GGA-PBEsol gives In3B2SbAs4 in Imm2 (-1.2% uniaxial strain along [100]) an average volume per atom of 22.6 Å3/atom.

PET-OMat-S (machine-learned potential) gives Sc3NiZn2 in P-3m1 an average volume per atom of 17.7 Å3/atom.

GGA-PBEsol predicts that MnFe₆Al₅ in Cmmm, No. 65 (remark: doubtful) has a spin polarization around the Fermi energy of -18.99 %.

r²SCAN predicts that Fe4Co4N in I4/mmm (+2.4% shear strain between [110] and [001]) has a magnetization M of 1.98 μ_B/atom.

SevenNet-0 (machine-learned potential) predicts that AuAgF₆ in P312, No. 149 has a formation energy per atom of -1.01 eV per atom.

WC gives Ni₄ZnO₈ in R3̄m, No. 166 a magnetization M of 0.14 μ_B/atom.

SevenNet-l3i5 (machine-learned potential) predicts that FePtPd2 in P3m1 has a bulk modulus K of 182 GPa.

GGA-PBEsol predicts that ordered CdS₀.₂₅Se₀.₇₅ in Cmmm, No. 65 has a formation energy per atom of -0.48 eV per atom.

SevenNet-0 (machine-learned potential) gives PdPt₂Sb₂ in R3̄m, No. 166 a formation energy per atom of -0.41 eV per atom.

PBEsol+D3 gives CsKZn2P2 in P-3m1 a calculated energy band gap of 0.48 eV.

r²SCAN predicts that Sc₂AlSi₂ in Immm, No. 71 has an electronic density of states near the Fermi level (within about 0.2 eV) of 0.460 states/eV per atom, a G_H of 71.94 GPa, a Hill-averaged Young's modulus of 176.1 GPa, a Poisson's ratio (Voigt–Reuss–Hill average) of 0.224, an aggregate compressional wave velocity V_P of 7.843 km/s and a transverse elastic wave velocity in the polycrystal of 4.679 km/s.

HSE12+SOC predicts that LiHg₂AlSe₄ in I4̄, No. 82 has a C13 of 37.59 GPa, a C33 of 62.08 GPa, a C44 of 24.59 GPa, a Poisson's ratio (Voigt–Reuss–Hill average) of 0.320, an aggregate compressional wave velocity V_P of 3.434 km/s and a transverse elastic wave velocity in the polycrystal of 1.768 km/s.

HSE06+D3 gives C₄H₁₀N₄O₂ in P1̄, No. 2 (under 4 GPa pressure) a calculated energy band gap of 6.45 eV.

r²SCAN predicts that Ag2CdZn3Ga2S8 in P1 (+1.5% uniaxial strain along [010]) has an electron effective mass of 0.18 m_0.

r²SCAN gives CdZn₃GeO₆ in R3m, No. 160 a formation energy per atom of -1.41 eV per atom.

r²SCAN predicts that Y₅Ga₃N₈ in C222, No. 21 has an average volume per atom of 13.0 Å3/atom.

r²SCAN predicts that Mn3Pt4In in I4/mmm (remark: not the ground state) has a magnetization M of 1.65 μ_B/atom.

optB88-vdW gives Sr3Ir in P6322 an electronic density of states near the Fermi level (within about 0.2 eV) of 0.566 states/eV per atom.

GGA-PBEsol predicts that Ca₂Ga₂O₅ in Ima2, No. 46 ([010] axis strained uniaxially by +2.4%) has a median energy of optical transitions of 8.590 eV, a strain energy of 3.505 meV atom⁻¹ and a uniaxial stress σ (positive in tension) of 4.070 GPa.

SevenNet-l3i5 (machine-learned potential) gives MgSc3O in Cmcm (remark: doubtful: it relaxed to a cell whose proportions differ from the given one's by over 8%) a formation energy per atom of -1.24 eV per atom.

HSE gives Fe₂BiSbO₈ in Immm, No. 71 a calculated energy band gap of 0.42 eV.

GGA-PBEsol gives Sr₃Ga₃Ge₂TaO₁₄ in P321, No. 150 an average volume per atom of 13.5 Å3/atom.

LC-ωPBE gives NaHTe in P4/nmm, No. 129 a calculated E_g^dir of 7.945 eV and a median energy of optical transitions of 11.70 eV.

GGA-PBEsol predicts that Ag₅Al₆ in Immm, No. 71 (under 4.5 GPa pressure) has an electronic density of states near the Fermi level (within about 0.4 eV) of 0.307 states/eV per atom.